Calculated properties

| formula | space group | case | method | remark | result |
|---|---|---|---|---|---|
| Ti4CuNi | P4/mmm, #123 | - | HSE12s | - | average DOS within approximately ±0.4 eV of the Fermi level 0.529 states/eV per atom |
| Co7Cu3 | P3m1 | Ni substituting for Co (site 7 of 7), 14.3% Ni | OFR2 | - | average DOS within approximately ±0.4 eV of the Fermi level 0.775 states/eV per atom; DOS spin polarization near EF -58.63 %; net spin magnetization integrated over the cell 10.58 Bohr magnetons; maximum local spin moment 1.717 Bohr magnetons |
| Sn2Mo2S7Te | Cm, #8 | - | HSE03 | - | average DOS within approximately ±0.4 eV of the Fermi level 0.266 states/eV per atom |
| Ti2WPd3Ge3 | Amm2, #38 | neutral missing palladium atom (site 1 of 2), 36-atom simulation cell | OFR2 | - | average DOS within approximately ±0.4 eV of the Fermi level 0.727 states/eV per atom |
| AlB2-type manganese diboride | P6/mmm, #191 | beryllium at the manganese position, 1/8 substitution | HSE06 hybrid DFT | - | average DOS within approximately ±0.4 eV of the Fermi level 0.096 states/eV per atom; DOS spin polarization near EF -9.93 %; net spin magnetization integrated over the cell 4.781 Bohr magnetons; maximum local spin moment 3.738 Bohr magnetons |
| CaPd2Ga3 | P6/mmm, #191 | neutral calcium self-interstitial, 36-atom simulation cell | HSE06 hybrid DFT | - | average DOS within approximately ±0.4 eV of the Fermi level 0.341 states/eV per atom |
| Ca2AgTeO6 | P1, #1 | - | mBEEF | - | average DOS within approximately ±0.4 eV of the Fermi level 0.256 states/eV per atom |
| Zr5In3 | P63/mcm | - | HSE06 hybrid DFT | - | average DOS within approximately ±0.4 eV of the Fermi level 0.772 states/eV per atom |
| SrMn2Si2 | Fmmm, #69 | - | HSE06 hybrid DFT | - | average DOS within approximately ±0.4 eV of the Fermi level 0.300 states/eV per atom; DOS spin polarization near EF -25.23 %; maximum local spin moment 4.287 Bohr magnetons |
| vanadium(IV) sulfide | P42/mnm, #136 | - | optB86b-vdW+SOC | - | average DOS within approximately ±0.4 eV of the Fermi level 0.826 states/eV per atom |
| Mn4AuC2As | P-6m2, #187 | neutral missing carbon atom, 32-atom simulation cell | r2SCAN+rVV10 | - | average DOS within approximately ±0.4 eV of the Fermi level 0.428 states/eV per atom; DOS spin polarization near EF -24.50 %; net spin magnetization integrated over the cell 42.21 Bohr magnetons; maximum local spin moment 3.172 Bohr magnetons |
| WSiC2 | R3m, #160 | antimony at the tungsten position (site 2 of 4), 6.25% Sb substitution | r2SCAN meta-GGA | - | average DOS within approximately ±0.4 eV of the Fermi level 0.318 states/eV per atom |
| Mo3Al8 | C2/m, #12 | lead at the aluminum position (site 4 of 4), 1/24 substitution | SOGGA11 | - | average DOS within approximately ±0.4 eV of the Fermi level 0.202 states/eV per atom |
| CrAg3S4 | I-42m | - | r2SCAN meta-GGA | - | average DOS within approximately ±0.4 eV of the Fermi level 0.395 states/eV per atom; DOS spin polarization near EF 62.09 %; maximum local spin moment 1.589 Bohr magnetons |
| Ir3Rh | C2/m, #12 | neutral missing iridium atom (site 3 of 3), 32-atom simulation cell | r2SCAN+SOC | - | average DOS within approximately ±0.4 eV of the Fermi level 1.022 states/eV per atom |
| Zn3GaO4 | I-42m, #121 | neutral gallium-on-zinc antisite (site 2 of 2), 32-atom simulation cell | SOGGA | - | average DOS within approximately ±0.4 eV of the Fermi level 0.125 states/eV per atom |
| Sc5Ru4Ga | P4/mmm | - | OFR2 | - | average DOS within approximately ±0.4 eV of the Fermi level 0.725 states/eV per atom |
| Yb3Cu4Si4 | C2/m, #12 | neutral ytterbium-on-copper antisite, 33-atom simulation cell | SG4 | - | average DOS within approximately ±0.4 eV of the Fermi level 0.447 states/eV per atom |
| MgAuZn2 | I4/mmm, #139 | cadmium at the zinc position, 1/16 substitution | vdW-DF-cx | doubtful | average DOS within approximately ±0.4 eV of the Fermi level 0.240 states/eV per atom |
| BaRh2B2 | I4/mmm, #139 | neutral boron self-interstitial, 25-atom simulation cell | r2SCAN meta-GGA | - | average DOS within approximately ±0.4 eV of the Fermi level 0.325 states/eV per atom |
| Ba2TiFeO6 | Fm-3m, #225 | - | rVV10+U | - | average DOS within approximately ±0.4 eV of the Fermi level 0.441 states/eV per atom; DOS spin polarization near EF 30.94 %; maximum local spin moment 3.885 Bohr magnetons |
| Mn2FeGaC | P2/m, #10 | - | r2SCAN meta-GGA | - | average DOS within approximately ±0.4 eV of the Fermi level 0.450 states/eV per atom; DOS spin polarization near EF -27.24 %; maximum local spin moment 3.136 Bohr magnetons |
| aluminium diboride | P6/mmm, #191 | - | optB86b-vdW | - | average DOS within approximately ±0.4 eV of the Fermi level 0.126 states/eV per atom |
| LiRuO3 | R-3c, #167 | - | HSE06 hybrid DFT | doubtful: a missing or small moment may come from starting with too little spin, or none | average DOS within approximately ±0.4 eV of the Fermi level 0.399 states/eV per atom |